orthorhombic CaAs2 in Pnma, No. 62 by DFT-LDA (remark: doubtful: it includes the strain energy of another functional's geometry) => E_form -0.78 eV atom⁻¹